Simulation summary

crystal & space group & system & method & remark & result \\
\hline
beta-Mn-type Mo$_{3}$Al$_{2}$C & - & Cr substitutional on Mo, 1/12 substitution & PBEsol+SOC & - & density of states N(E) averaged over approximately E$_{F}$ ± 0.4 eV 0.652 states/eV per atom; M$_{tot}$ per cell 1.591 μ_B; maximum spin magnetic moment on a single atom 1.461 μ_B; maximum magnitude of the site-projected orbital moment 0.006 μ_B \\
cubic PtBiSe & P2$_{1}$3, no. 198 & - & PET-MAD-S 1.6 (machine-learned potential) & - & mean atomic volume 23.0 Å^3/atom \\
tetragonal AgIn$_{5}$ & P4/mmm, no. 123 & (110) slab, 6.9 Å thick film & DFT (PBEsol) & - & computed band gap E$_{g}$ 0.00 eV \\
3R-Lu$_{2}$CCl$_{2}$ & - & two-dimensional (2D) nanosheet, thickness of 2 layers & rev-vdW-DF2 & - & conduction-band effective mass 0.30 m₀ \\
BaNiSn2 & R-3m & (11-20) surface, 8.7 Å film & r²SCAN+rVV10 & - & specific surface energy 0.85 J m-2 \\
Ir$_{2}$RhAl$_{8}$ & - & film, in (001) orientation,, thickness: approx. 11 Å, indexing: ordered cell & HSEsol & - & computed band gap E$_{g}$ 0.00 eV \\
CsKAgSb & Ama2 & (110) surface, 10.2 Å film & hybrid DFT (HSE06) & - & computed band gap E$_{g}$ 1.03 eV \\
orthorhombic Co$_{2}$PtNi$_{4}$ & Imm2, no. 44 & (100) slab, 6.3 Å thick film & DFT (PBEsol) & - & specific surface energy 2.60 J m-2 \\
rhombohedral SrNbO$_{3}$ & R$\bar{3}$c, no. 167 & neutral missing O atom, relative to the pure elements, supercell of 40 atoms & DFT (r2SCAN) & doubtful & energy of formation 6.38 eV \\
trigonal H$_{6}$Cu$_{3}$ZnO$_{6}$Cl$_{2}$ & P$\bar{3}$m1, no. 164 & - & B3LYP & - & computed max. energy gap near E$_{F}$ 3.640 eV; computed E$_{LUMO}$ − E$_{HOMO}$ 3.640 eV; maximum spin magnetic moment on a single atom 0.741 μ_B \\
AlBr4 & P-1 & - & mBEEF & - & computed max. energy gap near E$_{F}$ 2.799 eV; computed E$_{LUMO}$ − E$_{HOMO}$ 2.799 eV \\
Nb8Pd & Fmmm & (001) surface, 20.6 Å film & hybrid DFT (HSE06) & - & electron work function 4.61 eV \\